DFT results

Al<sub>3</sub>As<sub>2</sub>Sb (P3m1), (0001) in-plane biaxial strain of -1% / DFT (r2SCAN) (remark: doubtful) / CBM effective mass: 0.41 m_e
LuScSi<sub>2</sub>O<sub>7</sub> (C2/c), C2 chemical order, 33% hetero-pairs / DFT (PBEsol) / CBM effective mass: 2.64 m_e
InGaAlN<sub>3</sub> (Cm), +1.12% [001]/[010] shear strain / DFT (PBE) / CBM effective mass: 0.13 m_e
RbAlSiO<sub>4</sub> (P6<sub>3</sub>), in the KAlSiO<sub>4</sub> lattice / DFT (r2SCAN) / CBM effective mass: 0.47 m_e
rutile (TiO<sub>2</sub>), (001) in-plane biaxial strain of -1.5% / DFT (PBEsol) (remark: doubtful) / CBM effective mass: 0.85 m_e [lab value: unstrained TiO2 (anatase, I41/amd): electron mass = 1 m_e (smallest effective mass, slightly oxygen-deficient)]
HfGeO<sub>4</sub> (I-4m2) / DFT (PBE) / CBM effective mass: 0.51 m_e
ordered Ba<sub>0.5</sub>Ca<sub>0.5</sub>F<sub>2</sub> (R-3m), (11-20) in-plane biaxial strain of -0.75% / DFT (PBE) / CBM effective mass: 0.51 m_e
Pb<sub>2</sub>ZrTiO<sub>6</sub> (P4mm), (001) in-plane biaxial strain of -1.2% / DFT (PBEsol) (remark: doubtful) / CBM effective mass: 0.82 m_e